{"formula": "amorphous multicomponent oxide with In, Ga and Zn cations in a mole ratio of 2:3:1", "case": "O atom (bonded to 1 In, 1 Ga and 2 Zn; 3.26 Å from the defect) at an O vacancy (charge 0; the missing O was bonded to 1 In, 1 Ga and 1 Zn; nearest metals In at 1.8 Å, Ga at 2.0 Å, Zn at 2.2 Å, In at 3.3 Å and In at 3.5 Å)", "xc": "HSE06 on r2SCAN geometries", "remark": "such values missed their lab check; a learned potential made the glass; includes a lasting rearrangement of the glass", "¹⁷O QCC (C_Q) [MHz]": -3.05}
{"formula": "amorphous In-Ga oxide (In:Ga = 1:1)", "case": "O atom (bonded to 1 In and 2 Ga; 2.85 Å from the defect) at an O vacancy holding one H (charge -1; as H on metal; the missing O was bonded to 2 In and 1 Ga; nearest metals Ga at 1.9 Å, In at 2.3 Å, In at 2.5 Å, In at 3.6 Å and Ga at 3.7 Å)", "xc": "r²SCAN", "remark": "such values missed their lab check; a learned potential made the glass; it may ionize in a larger cell; metals trap two of the electrons, and in HSE06 such forms are almost never as stable as charge +1", "¹⁷O QCC (C_Q) [MHz]": 4.10, "asymmetry ηQ of the quadrupole coupling tensor": 0.34}